Formula; System; Theory; Remark; 298 K reaction enthalpy [eV]
reaction Cu(dmap)2(g) + 3 AlH(CH3)2(g) → CuAl(s) + 2 Al(CH3)3(g) + 2 Hdmap(g) + 1/2 H2(g); Hdmap: 1-dimethylamino-2-propanol, dmap: 1-dimethylamino-2-propoxide; ωB97M-V with measured sublimation enthalpies and rev-vdW-DF2's formation energy of the solid; this method missed its lab check; -2.89
reaction WH2Cp2(g) + 10 HCOOH(g) → W(s) + 20 CO(g) + 16 H2(g); -; CCSD(T) with measured sublimation enthalpies; -; 13.00
the reaction 2 Co(acac)2(g) + 7 SiCl4(g) → Co2Si(s) + 6 SiCl2(g) + 6 C2H2(g) + 8 CO(g) + 16 HCl(g); acac: acetylacetonate; ωB97M-V with measured sublimation enthalpies and rev-vdW-DF2's formation energy of the solid; this method missed its lab check; 41.76
the reaction Ti(CH3CH(CH3)O)4(g) + Al(C2H5)3(g) → TiAl(s) + 15/4 CH3CH(CH3)OH(g) + 1/4 CH3CHCH2(g) + 23/8 C2H4(g) + 1/4 CO(g); -; ωB97M(2) with measured sublimation enthalpies and rev-vdW-DF2's formation energy of the solid; the same calculation in ωB97M-V missed its lab check; 6.11
the reaction Ru(EtCp)2(g) + AlH(CH3)2(g) → RuAl(s) + 14/3 CH3CCH(g) + 5/12 C2H4(g) + 7/6 CH4(g); -; ωB97M(2) with measured sublimation enthalpies and rev-vdW-DF2's formation energy of the solid; the same calculation in ωB97M-V missed its lab check; 6.57
the reaction 1/2 [RhCl(PF3)2]2(g) + 1/4 CH3OH(g) → Rh(s) + 2 PF3(g) + 1/4 CO(g) + HCl(g); -; ωB97M(2) with measured sublimation enthalpies; the same calculation in ωB97M-V missed its lab check; 1.42
the reaction 1/2 [ScI3]2(g) + 7/2 Si2Cl6(g) → ScSi(s) + 3 SiCl4(g) + 3 SiCl3I(g); -; CCSD(T) with measured sublimation enthalpies and rev-vdW-DF2's formation energy of the solid; -; 0.91
the reaction NiCp(NO)(g) + 5 NH3(g) → Ni(s) + 5 HCN(g) + 15/2 H2(g) + NO(g); -; CCSD(T) with measured sublimation enthalpies; -; 8.62
the reaction Al(CH3CH(CH2)CH3)3(g) + 1/4 [CuCl]4(g) → Cu(s) + Al(CH3CH(CH2)CH3)2Cl(g) + CH3C(CH2)CH3(g) + 1/2 H2(g); -; ωB97M-V with measured sublimation enthalpies; this method missed its lab check; -0.51
RuCl4(gas) + 2 H2O(gas) → Ru(solid) + O2(gas) + 4 HCl(gas); -; CCSD(T) with measured sublimation enthalpies; -; 2.10
reaction 2 NiCp(NO)(g) + 10 Al(CH3)2Cl(g) → Ni2Al3(s) + 2 AlCp(g) + 5 Al(CH3)Cl2(g) + 2 HCN(g) + 2 CO(g) + 5 H2(g) + 11 CH3(g); -; CCSD(T) with measured sublimation enthalpies and rev-vdW-DF2's formation energy of the solid; -; 18.73
reaction Ti(CH3)2Cp2(g) + 16 SiH2I2(g) → TiSi2(s) + 2 SiI4(g) + 12 SiI2(g) + 12 CH4(g); -; ωB97M(2) with measured sublimation enthalpies and rev-vdW-DF2's formation energy of the solid; the same calculation in ωB97M-V missed its lab check; 5.07
reaction Ir(CH2CHCH2)(CO)3(g) + 19/2 O3(g) → Ir(s) + 6 CO2(g) + 2 H2(g) + 19/2 O2(g) + 1/2 H2O(g); -; ωB97M(2) with measured sublimation enthalpies; the same calculation in ωB97M-V missed its lab check; -38.36
the reaction 5 MoH2Cp2(g) + 3/2 Si2H6(g) → Mo5Si3(s) + 10 CpH(g) + 9/2 H2(g); -; ωB97M-V with measured sublimation enthalpies and rev-vdW-DF2's formation energy of the solid; this method missed its lab check; -5.72
the reaction Cu(dmap)2(g) + [AlI3]2(g) + 3 H2(g) → CuAl2(s) + Hdmap(g) + CH3N(CH3)CH2C(CH3)O(g) + 6 HI(g); Hdmap: 1-dimethylamino-2-propanol, dmap: 1-dimethylamino-2-propoxide; ωB97M-V with measured sublimation enthalpies and rev-vdW-DF2's formation energy of the solid; this method missed its lab check; 5.72
reaction NiCp(NO)(g) + 2 SiH2I2(g) → NiSi(s) + CpH(g) + SiI4(g) + 1/2 H2(g) + 1/2 N2(g) + H2O(g); -; ωB97M-V with measured sublimation enthalpies and rev-vdW-DF2's formation energy of the solid; this method missed its lab check; -5.11
formation of solid CoSi from Co(CO)4(g) and 2 SiH3Cl(g) with release of SiCl2(g), 4 CO(g) and 3 H2(g); -; ωB97M(2) with measured sublimation enthalpies and rev-vdW-DF2's formation energy of the solid; the same calculation in ωB97M-V missed its lab check; 3.03
net reaction Ni(CO)4(g) + Al(CH3)3(g) = NiAl(s) + 4CO(g) + 3CH3(g); -; ωB97M(2) with measured sublimation enthalpies and rev-vdW-DF2's formation energy of the solid; the same calculation in ωB97M-V missed its lab check; 7.99
reaction Sc(N(CH3)2)3(g) + 3 [Al(CH3)2Cl]2(g) + 3 H2(g) → Al3Sc(s) + 3 Al(CH3)Cl2(g) + 3 HCN(g) + 12 CH4(g); -; CCSD(T) with measured sublimation enthalpies and rev-vdW-DF2's formation energy of the solid; -; 0.77
the reaction WCl5(g) + 9/4 Si2H6(g) → WSi2(s) + 5/2 SiCl2(g) + 27/4 H2(g); -; CCSD(T) with measured sublimation enthalpies and rev-vdW-DF2's formation energy of the solid; -; -2.08
the reaction 5 Ti(C6H6)2(g) + 3 SiH3N(CH3)2(g) → Ti5Si3(s) + 10 C6H6(g) + 3 CH3NCH2(g) + 6 H2(g); -; ωB97M-V with measured sublimation enthalpies and rev-vdW-DF2's formation energy of the solid; this method missed its lab check; -6.52
the reaction MoBr4(g) + 10/3 SiH3N(CH3)2(g) → MoSi2(s) + 4/3 SiHBr3(g) + 10/3 CH3NCH2(g) + 6 H2(g); -; ωB97M-V with measured sublimation enthalpies and rev-vdW-DF2's formation energy of the solid; this method missed its lab check; -0.31
reaction Co(CH2CHCH2)(CO)3(g) + 1/2 H2(g) → Co(s) + CH3CHCH2(g) + 3 CO(g); -; ωB97M-V with measured sublimation enthalpies; this method missed its lab check; -0.45
reaction Pt(CH3)2(cod)(g) + 5/2 chd(g) → Pt(s) + 7/2 C6H6(g) + C2H4(g) + C2H2(g) + 11/2 H2(g); chd: 1,3-cyclohexadiene, cod: 1,5-cyclooctadiene; ωB97M(2) with measured sublimation enthalpies; the same calculation in ωB97M-V missed its lab check; 2.11
reaction Ni(EtCp)2(g) + 4 SiH2I2(g) → NiSi2(s) + 2 cyclo[C(CHCH3)CHCHCHCH](g) + 2 SiI4(g) + 5 H2(g); -; ωB97M-V with measured sublimation enthalpies and rev-vdW-DF2's formation energy of the solid; this method missed its lab check; 0.33
reaction Ti(C6H6)2(g) + SiH3CH3(g) → TiSi(s) + 19/9 C6H6(g) + 2 H2(g) + 1/3 CH4(g); -; CCSD(T) with measured sublimation enthalpies and rev-vdW-DF2's formation energy of the solid; -; -1.20
reaction Mo((CH3)3CN)2Cl2(g) + 1/2 Si2H6(g) → Mo(s) + 2 CH3C(CH2)CH3(g) + SiCl2(g) + 5/2 H2(g) + N2(g); -; CCSD(T) with measured sublimation enthalpies; -; 1.35
reaction 2 Ni(dmap)2(g) + SiHCl3(g) + H2(g) → Ni2Si(s) + 2 Hdmap(g) + 2 CH3N(CH3)CH2C(CH3)O(g) + 3 HCl(g); Hdmap: 1-dimethylamino-2-propanol, dmap: 1-dimethylamino-2-propoxide; ωB97M(2) with measured sublimation enthalpies and rev-vdW-DF2's formation energy of the solid; the same calculation in ωB97M-V missed its lab check; 2.33
the reaction 2 Ru(Me-amd)2(CO)2(g) + 3 SiH3N(CH3)2(g) → Ru2Si3(s) + 4 CH3NCCH2(g) + 3 CH3NCH2(g) + 4 HCN(g) + 4 CO(g) + 12 H2(g); Me-amd: N,N'-dimethylacetamidinate; ωB97M(2) with measured sublimation enthalpies and rev-vdW-DF2's formation energy of the solid; the same calculation in ωB97M-V missed its lab check; 15.75
reaction 11/3 Al(CH3CH(CH2)CH3)3(g) + 1/2 [NiCl2]2(g) → NiAl3(s) + 2/3 AlCl3(g) + 11 CH3C(CH2)CH3(g) + 11/2 H2(g); -; ωB97M-V with measured sublimation enthalpies and rev-vdW-DF2's formation energy of the solid; this method missed its lab check; 3.35